At the r²SCAN+rVV10 level, Fr2RbBiCl6 (P21/c) shows a centroid of the occupied Cl 3p PDOS (E_VBM = 0) of -1.37 eV.
At the r²SCAN level, Ba2Zn4AlSi3 (P-4m2) shows an imaginary part of the interband dielectric function at 3 eV of 20 and an imaginary part of the interband dielectric function at 5 eV of 6.6.
According to r²SCAN, Ti2NiPd9 (P4/mmm) has a 3d-projected local density of states at the Fermi level per eV per titanium atom of 0.46, a 3d-projected local density of states at the Fermi level per eV per nickel atom of 0.77 and a 4d-projected local density of states at the Fermi level per eV per palladium atom of 0.43.
According to r²SCAN, ScZrCo2 (Fm-3m) has a Sc–Co nearest-neighbor distance of 2.75 Å and a Zr–Co nearest-neighbor distance of 2.75 Å.
According to r²SCAN, Rh4Zn2InSn (P4/mmm) has a number of 4d electrons per rhodium atom in filled states of 8.6, an occupied Rh 4d band centre relative to EF of -2.55 eV, a number of 3d electrons per zinc atom in filled states of 10, an occupied Zn 3d band centre relative to EF of -7.40 eV, a number of 5s electrons per indium atom in filled states of 1.2 and an occupied In 5s band centre relative to EF of -6.90 eV.
According to r²SCAN, HfTi2MnCo8 (R3m) has a compression modulus of 178 GPa.
According to r²SCAN shifted to the HSE06 gap, KLiCeO3 (P21/m) has a long-wavelength refractive index of 1.82, an optical permittivity ε_opt of 3.32, a refractive index n (λ = 589 nm) of 1.87, a birefringence in the long-wavelength limit of 0.190, an optical birefringence at 589 nm of 0.212 and a νd of 26.
According to r²SCAN, HfZrPt6 (P63/mmc) has an average interband dielectric loss factor ε″ over the 800–2500 nm band of 22.
At the r²SCAN+SOC level, Cs3NaAg2P2 (Pm) shows a magnitude of the valence-band spin splitting of 18 meV, a SOC-induced conduction-band spin splitting of 0.00 meV and a spin-splitting parameter α of the conduction band of 0.10 eV Å.
At the r²SCAN+U+rVV10 shifted to the HSE06 gap level, KNiRuCl6 (P312) shows a theoretical onset energy in excess of the band gap Eg of 0.10 eV, a direct optical absorption onset E_onset at 10 μm⁻¹ of 3.78 eV, an absorption coefficient at 589 nm from direct transitions of 0.00 per μm and an ideal PCE at 0.5 μm absorber thickness (direct transitions only) of 10.4 %.
At the r²SCAN+rVV10 level, TlCuMnTe2 (I-4m2) shows a ⟨q_Bader⟩(Tl) of 0.53 e, a ⟨q_Bader⟩(Cu) of 0.15 e, a ⟨q_Bader⟩(Mn) of 0.89 e and a ⟨q_Bader⟩(Te) of -0.78 e.
According to r²SCAN+U+rVV10 shifted to the HSE06 gap, MnHfF6 (C2/m) has a direct optical absorption onset E_onset at 1 μm⁻¹ of 6.56 eV, a theoretical onset energy in excess of the band gap Eg of 0.70 eV, a direct optical absorption onset E_onset at 10 μm⁻¹ of 8.25 eV, an absorption coefficient at 589 nm from direct transitions of 0.00 per μm and an ideal PCE at 0.5 μm absorber thickness (direct transitions only) of 0.0 %.